{"formula": "wurtzite Al₀.₆₇Sc₀.₃₃N(0001) thin-film capacitor with its top and bottom Mo(110) electrodes shorted together", "case": "8 cation planes thick, ordered alloy with zigzag chains of the rarer cation, bcc Mo strained to fit the film, single domain, with Ga in place of all the outermost cations at its top interface", "xc": "RPBE on r2SCAN+rVV10 geometries", "remark": "not checked against measurements; an interface reacted; such voltages were far off in lab checks, mostly with the wrong sign", "built-in bias from the top-minus-bottom electron barrier difference at zero electric displacement [V]": 0.10}
{"formula": "T-phase (P4mm) PbZr₀.₅Ti₀.₅O₃ (001) layer between two grounded Ir (001) contacts", "case": "16 cation planes thick, ending in (Zr,Ti)O2 below and PbO above, ordered alloy, fcc Ir strained to fit the film, abrupt single-domain model", "xc": "r2SCAN+rVV10", "remark": "not checked against measurements; a band edge is near the Fermi level in r2SCAN+rVV10, so carriers may spill into the film; such voltages were far off in lab checks, mostly with the wrong sign", "built-in bias from the top-minus-bottom electron barrier difference at zero electric displacement [V]": 0.77}